First-principles data

1. wurtzite ZnO, defect pair of an Ag substitutional on Zn and a Zn vacancy (Ag<sub>Zn</sub>–V<sub>Zn</sub>), net spin moment: 1 μB for charge 0, 0 μB for charge -1: HISS (remark: a lower electronic state was found; such values missed their lab check) vertical emission energy if radiative (electron capture at charge 0) 1.13 eV, vertical photoionization energy (electron release from charge -1) 3.15 eV, vertical emission energy if radiative (hole capture at charge -1) 0.31 eV, vertical photoionization energy (hole release from charge 0) 2.33 eV
2. alpha-GaN, defect pair of a Mn substitutional on Ga and interstitial H (Mn<sub>Ga</sub>–H<sub>i</sub>), net spin moment: 4 μB for charge +1, 5 μB for charge 0: r2SCAN (remark: such energies were too low in their lab check) vertical emission energy if radiative (electron capture at charge +1) 0.78 eV, vertical photoionization energy (electron release from charge 0) 2.03 eV, vertical emission energy if radiative (hole capture at charge 0) 0.33 eV, vertical photoionization energy (hole release from charge +1) 1.58 eV
3. hafnon (HfSiO<sub>4</sub>), Cu substitutional on Hf (Cu<sub>Hf</sub>), net spin moment: 2 μB for charge -1, 1 μB for charge -2: HISS (remark: such values missed their lab check) vertical emission energy if radiative (electron capture at charge -1) 5.16 eV, vertical photoionization energy (electron release from charge -2) 7.70 eV, vertical emission energy if radiative (hole capture at charge -2) 0.51 eV, vertical photoionization energy (hole release from charge -1) 3.05 eV
4. beta-Ga2O3 [C2/m], N on O's site next to a vacancy of O, on the O site with 3 Ga neighbours at a mean 1.91 Å and the O site with 4 Ga neighbours at a mean 2.01 Å, net spin 1 μB at charge 0 and 0 μB at charge -1, in a metastable form at charge -1: DD-r2SCAN (remark: one charge is never the lowest (negative U); the host also self-traps holes; such values missed their lab check) vertical emission energy if radiative (hole capture at charge -1) 2.84 eV, vertical photoionization energy (hole release from charge 0) 5.37 eV
5. alpha-Al2O3 [R-3c], Bi on Al's site, net spin 0 μB at charge +2 and 1 μB at charge +1: HISS (remark: such values missed their lab check) vertical emission energy if radiative (electron capture at charge +2) 4.51 eV, vertical photoionization energy (electron release from charge +1) 7.77 eV, vertical emission energy if radiative (hole capture at charge +1) 1.67 eV, vertical photoionization energy (hole release from charge +2) 4.94 eV
6. monoclinic ZrO2 [P21/c], Ir on Zr's site, net spin 2 μB at charge +1 and 1 μB at charge 0: r2SCAN (remark: the spin is unsure; such energies were too low in their lab check) vertical emission energy if radiative (electron capture at charge +1) 2.16 eV, vertical photoionization energy (electron release from charge 0) 3.64 eV
7. bixbyite In2O3 [Ia-3], Ru on In's site, on the In site with 6 O neighbours at a mean 2.18 Å, net spin 3 μB at charge +2 and 2 μB at charge +1: r2SCAN (remark: such energies were too low in their lab check) vertical emission energy if radiative (electron capture at charge +2) 0.10 eV, vertical photoionization energy (electron release from charge +1) 1.31 eV
8. wurtzite AlN [P6<sub>3</sub>mc], Sr substitutional on Al (Sr<sub>Al</sub>), overall spin moment 3 μB when the defect charge is +2, 2 μB when it is +1, metastable arrangement when it is +1: HISS (remark: the spin is unsure; such values missed their lab check) vertical emission energy if radiative (electron capture at charge +2) 5.03 eV, vertical photoionization energy (hole release from charge +2) 1.59 eV
9. hexagonal La2O3 [P-3m1], C on O's site, net spin 1 μB at charge +3 and 2 μB at charge +2, in a metastable form at charge +3: DD-r2SCAN (remark: one charge is never the lowest (negative U); such values missed their lab check) vertical emission energy if radiative (electron capture at charge +3) 2.47 eV, vertical photoionization energy (electron release from charge +2) 4.95 eV
10. Si2N2O [Cmc21], Cr on Si's site, net spin 3 μB at charge -1 and 4 μB at charge -2: HSE06 (remark: such energies were too low in their lab check) vertical emission energy if radiative (electron capture at charge -1) 0.58 eV, vertical photoionization energy (electron release from charge -2) 2.54 eV, vertical emission energy if radiative (hole capture at charge -2) 4.05 eV, vertical photoionization energy (hole release from charge -1) 6.02 eV
11. beta-Si<sub>3</sub>N<sub>4</sub>, defect pair of a B substitutional on Si and a C substitutional on Si (B<sub>Si</sub>–C<sub>Si</sub>), overall spin moment 2 μB when the defect charge is +1, 1 μB when it is 0, metastable arrangement when it is +1: r2SCAN (remark: one charge would lose its carrier to a band; such energies were too low in their lab check) vertical emission energy if radiative (electron capture at charge +1) 4.34 eV, vertical photoionization energy (hole release from charge +1) 0.65 eV
12. 4H-SiC, Fe substitutional on Si (Fe<sub>Si</sub>), at the h site of Si, total magnetic moment 4 μ_B for q = 0 and 5 μ_B for q = -1: r2SCAN (remark: such energies were too low in their lab check) vertical emission energy if radiative (electron capture at charge 0) 1.46 eV, vertical photoionization energy (electron release from charge -1) 2.03 eV, vertical emission energy if radiative (hole capture at charge -1) 0.58 eV, vertical photoionization energy (hole release from charge 0) 1.15 eV
13. rutile TiO<sub>2</sub>, Ni substitutional on Ti (Ni<sub>Ti</sub>), net spin moment: 0 μB for charge 0, 1 μB for charge -1: DD-r2SCAN (remark: the same atoms are lower as another defect; the spin is unsure; a lower electronic state was found; depends on the cell's size; such values missed their lab check) vertical emission energy if radiative (electron capture at charge 0) 1.89 eV
14. diamond cubic Si [Fd-3m], Te on Si's site next to interstitial C, net spin 1 μB at charge +1 and 0 μB at charge 0: HSE06 (remark: such energies were too low in their lab check) vertical emission energy if radiative (electron capture at charge +1) 0.45 eV, vertical photoionization energy (electron release from charge 0) 0.65 eV, vertical emission energy if radiative (hole capture at charge 0) 0.49 eV, vertical photoionization energy (hole release from charge +1) 0.69 eV
15. monoclinic HfO<sub>2</sub> [P2<sub>1</sub>/c], defect pair of an Al substitutional on Hf and an O vacancy (Al<sub>Hf</sub>–V<sub>O</sub>), at the O site with 4 Hf neighbors (average distance 2.20 Å), spin moment 0 μB in the -1 charge state and 1 μB in the -2 charge state: r2SCAN (remark: the pair isn't bound at some charges; one charge would lose its carrier to a band; the host also self-traps holes; such energies were too low in their lab check) vertical emission energy if radiative (hole capture at charge -2) 3.97 eV
16. low quartz (SiO<sub>2</sub>), defect pair of an O vacancy and interstitial H (V<sub>O</sub>–H<sub>i</sub>), net spin moment: 0 μB for charge +3, 1 μB for charge +2: DD-r2SCAN (remark: one charge is never the lowest (negative U); the pair isn't bound at some charges; an unsure charge correction; such values missed their lab check) vertical emission energy if radiative (electron capture at charge +3) 3.09 eV, vertical photoionization energy (electron release from charge +2) 7.94 eV, vertical emission energy if radiative (hole capture at charge +2) 2.64 eV, vertical photoionization energy (hole release from charge +3) 7.49 eV